1. Bi segregated at the Σ9 (221)[11̄0] symmetric tilt grain boundary in fcc Al, solute at the Al site with the most free volume, 1 atom per 0.96 nm²: r²SCAN (remark: this method missed its lab check) solute binding energy relative to a substitutional site in bulk Al, negative if bound -0.85 eV